{"compound": "Ni5Fe", "space_group": "Amm2", "system": "substitutional Au impurity at the Fe site (Au_Fe), 1 in every 6 substituted", "method": "r²SCAN", "cell parameter a [Å]": 4.065, "unit cell dimension b [Å]": 2.489, "unit-cell parameter c [Å]": 12.93, "average distance from the impurity site to the 12 nearest atoms [Å]": 2.557, "change in cell volume per atom [%]": 1.760}
{"compound": "HgZn2S2Te", "space_group": "Imm2", "method": "HSE06", "cell parameter a [Å]": 4.077, "unit cell dimension b [Å]": 12.46, "unit-cell parameter c [Å]": 5.778, "mass per unit volume [g/cm^3]": 5.921, "average nearest-neighbor distance ⟨dNN⟩ [Å]": 2.439, "min. internuclear distance [Å]": 2.351}